wurtzite Al0.67Sc0.33N(0001) capacitor with short-circuited Pt(111) electrodes, 8 cation planes thick, ordered alloy with zigzag chains of the rarer cation, fcc Pt strained to fit the film, abrupt single-domain model, polarized from bottom to top, with one N vacancy in the layer of cation plane 5 from the bottom, one per 55 Å², neutral cell by RPBE on r²SCAN+rVV10 geometries (remark: not checked against measurements) -> vacancy formation energy E_f (N2 reference at 0 K, no correction) 3.13 eV